First-principles data

- Ca2Pt2InSn3 (Cm): r²SCAN Drude plasma energy ħΩ_p 4.10 eV, vF,rms 6.73 ×10⁵ m/s, ρλ 21.2 ×10⁻¹⁶ Ω m², minimum unscreened plasma frequency 3.74 eV, maximum plasma frequency 4.29 eV, resistivity–mean free path product along the best axis 19.1 ×10⁻¹⁶ Ω m²
- La2CuGe (P2_1/m, No. 11): r²SCAN Drude plasma energy ħΩ_p 1.70 eV, vF,rms 1.94 ×10⁵ m/s, ρλ 36.6 ×10⁻¹⁶ Ω m², minimum unscreened plasma frequency 1.26 eV, maximum plasma frequency 1.98 eV, resistivity–mean free path product along the best axis 28.7 ×10⁻¹⁶ Ω m²
- La2CoCuN (P4/mmm, No. 123): r²SCAN Drude plasma energy ħΩ_p 3.28 eV, vF,rms 3.67 ×10⁵ m/s, ρλ 18.3 ×10⁻¹⁶ Ω m², minimum unscreened plasma frequency 3.02 eV, maximum plasma frequency 3.75 eV, resistivity–mean free path product along the best axis 13.3 ×10⁻¹⁶ Ω m²
- Hf3NiPdAuAl3 (P-6, No. 174): r²SCAN Drude plasma energy ħΩ_p 2.94 eV, vF,rms 4.45 ×10⁵ m/s, ρλ 26.3 ×10⁻¹⁶ Ω m², minimum unscreened plasma frequency 0.96 eV, maximum plasma frequency 4.91 eV, resistivity–mean free path product along the best axis 9.54 ×10⁻¹⁶ Ω m²
- Sc6PdBi2 (P-62m): r²SCAN Drude plasma energy ħΩ_p 2.19 eV, vF,rms 2.48 ×10⁵ m/s, ρλ 26.7 ×10⁻¹⁶ Ω m², minimum unscreened plasma frequency 1.49 eV, maximum plasma frequency 3.16 eV, resistivity–mean free path product along the best axis 13.6 ×10⁻¹⁶ Ω m²
- Ca2ZrTaN4 (P2/m, No. 10): r²SCAN Drude plasma energy ħΩ_p 4.40 eV, vF,rms 6.94 ×10⁵ m/s, ρλ 18.0 ×10⁻¹⁶ Ω m², minimum unscreened plasma frequency 4.08 eV, maximum plasma frequency 4.72 eV, resistivity–mean free path product along the best axis 16.2 ×10⁻¹⁶ Ω m²
- Fe2NiPd9 (P4/mmm, No. 123): r²SCAN Drude plasma energy ħΩ_p 5.14 eV, vF,rms 4.39 ×10⁵ m/s, ρλ 11.6 ×10⁻¹⁶ Ω m², minimum unscreened plasma frequency 4.97 eV, maximum plasma frequency 5.23 eV, resistivity–mean free path product along the best axis 10.9 ×10⁻¹⁶ Ω m²
- Ti6ZnSe2 (P-62m, No. 189): r²SCAN Drude plasma energy ħΩ_p 1.83 eV, vF,rms 2.31 ×10⁵ m/s, ρλ 36.5 ×10⁻¹⁶ Ω m², minimum unscreened plasma frequency 1.67 eV, maximum plasma frequency 2.12 eV, resistivity–mean free path product along the best axis 30.8 ×10⁻¹⁶ Ω m²
- HfZr2Co (Pnma, No. 62): r²SCAN Drude plasma energy ħΩ_p 2.05 eV, vF,rms 1.64 ×10⁵ m/s, ρλ 20.4 ×10⁻¹⁶ Ω m², minimum unscreened plasma frequency 1.94 eV, maximum plasma frequency 2.14 eV, resistivity–mean free path product along the best axis 19.7 ×10⁻¹⁶ Ω m²
- PtAgAu2 (Cm, No. 8): r²SCAN Drude plasma energy ħΩ_p 6.55 eV, vF,rms 8.98 ×10⁵ m/s, ρλ 10.6 ×10⁻¹⁶ Ω m², minimum unscreened plasma frequency 6.03 eV, maximum plasma frequency 7.07 eV, resistivity–mean free path product along the best axis 8.40 ×10⁻¹⁶ Ω m²
- Ti3VIr2 (Pmmm): r²SCAN Drude plasma energy ħΩ_p 4.00 eV, vF,rms 3.86 ×10⁵ m/s, ρλ 13.0 ×10⁻¹⁶ Ω m², minimum unscreened plasma frequency 2.90 eV, maximum plasma frequency 5.24 eV, resistivity–mean free path product along the best axis 8.12 ×10⁻¹⁶ Ω m²
- Cu2InTe2S (Cc): r²SCAN+rVV10 Drude plasma energy ħΩ_p 2.61 eV, vF,rms 3.65 ×10⁵ m/s, ρλ 28.6 ×10⁻¹⁶ Ω m², minimum unscreened plasma frequency 2.38 eV, maximum plasma frequency 2.96 eV, resistivity–mean free path product along the best axis 22.1 ×10⁻¹⁶ Ω m²
- Ag3Zn2 (Immm, No. 71): r²SCAN Drude plasma energy ħΩ_p 8.58 eV, vF,rms 13.2 ×10⁵ m/s, ρλ 9.15 ×10⁻¹⁶ Ω m², minimum unscreened plasma frequency 7.23 eV, maximum plasma frequency 9.40 eV, resistivity–mean free path product along the best axis 8.04 ×10⁻¹⁶ Ω m²
- Y2Ir3Pd2B4 (Fmmm, No. 69): r²SCAN Drude plasma energy ħΩ_p 3.02 eV, vF,rms 3.38 ×10⁵ m/s, ρλ 20.0 ×10⁻¹⁶ Ω m², minimum unscreened plasma frequency 2.68 eV, maximum plasma frequency 3.30 eV, resistivity–mean free path product along the best axis 16.7 ×10⁻¹⁶ Ω m²
- Mn3Co3Si2 (R3m, No. 160): r²SCAN Drude plasma energy ħΩ_p 2.79 eV, vF,rms 3.19 ×10⁵ m/s, ρλ 22.4 ×10⁻¹⁶ Ω m², minimum unscreened plasma frequency 1.96 eV, maximum plasma frequency 3.12 eV, resistivity–mean free path product along the best axis 18.2 ×10⁻¹⁶ Ω m²
- Ba2Pt6GaP (R-3m, No. 166): r²SCAN Drude plasma energy ħΩ_p 1.97 eV, vF,rms 2.66 ×10⁵ m/s, ρλ 42.1 ×10⁻¹⁶ Ω m², minimum unscreened plasma frequency 1.03 eV, maximum plasma frequency 2.30 eV, resistivity–mean free path product along the best axis 31.3 ×10⁻¹⁶ Ω m²
- Ti5Te (Cmmm, No. 65): r²SCAN Drude plasma energy ħΩ_p 2.09 eV, vF,rms 2.03 ×10⁵ m/s, ρλ 24.3 ×10⁻¹⁶ Ω m², minimum unscreened plasma frequency 1.58 eV, maximum plasma frequency 2.49 eV, resistivity–mean free path product along the best axis 18.2 ×10⁻¹⁶ Ω m²
- Ba2TbReO6 (Fm-3m, No. 225): r²SCAN Drude plasma energy ħΩ_p 1.67 eV, vF,rms 2.00 ×10⁵ m/s, ρλ 36.3 ×10⁻¹⁶ Ω m²
- Y6GeSi2S3 (C2/m): r²SCAN Drude plasma energy ħΩ_p 2.35 eV, vF,rms 5.17 ×10⁵ m/s, ρλ 48.7 ×10⁻¹⁶ Ω m², minimum unscreened plasma frequency 2.02 eV, maximum plasma frequency 2.58 eV, resistivity–mean free path product along the best axis 40.8 ×10⁻¹⁶ Ω m²
- Sr2Pt4Ga3As (P-4m2): r²SCAN Drude plasma energy ħΩ_p 4.14 eV, vF,rms 5.91 ×10⁵ m/s, ρλ 17.9 ×10⁻¹⁶ Ω m², minimum unscreened plasma frequency 2.17 eV, maximum plasma frequency 4.83 eV, resistivity–mean free path product along the best axis 13.5 ×10⁻¹⁶ Ω m²
- TiNi2Ir (P4/mmm, No. 123): r²SCAN Drude plasma energy ħΩ_p 3.83 eV, vF,rms 3.71 ×10⁵ m/s, ρλ 14.4 ×10⁻¹⁶ Ω m², minimum unscreened plasma frequency 3.57 eV, maximum plasma frequency 4.31 eV, resistivity–mean free path product along the best axis 11.2 ×10⁻¹⁶ Ω m²
- CuAu6In3 (R-3, No. 148): r²SCAN Drude plasma energy ħΩ_p 5.57 eV, vF,rms 8.48 ×10⁵ m/s, ρλ 14.1 ×10⁻¹⁶ Ω m², minimum unscreened plasma frequency 5.43 eV, maximum plasma frequency 5.85 eV, resistivity–mean free path product along the best axis 12.8 ×10⁻¹⁶ Ω m²
- Fe2Pd9In (P4/mmm, No. 123): r²SCAN Drude plasma energy ħΩ_p 4.30 eV, vF,rms 4.50 ×10⁵ m/s, ρλ 15.4 ×10⁻¹⁶ Ω m², minimum unscreened plasma frequency 4.06 eV, maximum plasma frequency 4.41 eV, resistivity–mean free path product along the best axis 14.2 ×10⁻¹⁶ Ω m²
- Zr10Si7 (P-31m, No. 162): r²SCAN Drude plasma energy ħΩ_p 2.47 eV, vF,rms 3.22 ×10⁵ m/s, ρλ 27.6 ×10⁻¹⁶ Ω m², minimum unscreened plasma frequency 1.78 eV, maximum plasma frequency 3.45 eV, resistivity–mean free path product along the best axis 15.3 ×10⁻¹⁶ Ω m²